With r2SCAN meta-GGA, we obtain for Sc2Ir2Ga3 in C2/m a wavelength of the reflectance dip of 520 nm and a reflectance at the dip of 43 %.

Calculations on BiSc4Te2Se in P2/m with r2SCAN meta-GGA yield a wavelength of the reflectance dip of 540 nm and a reflectance at the dip of 30 %.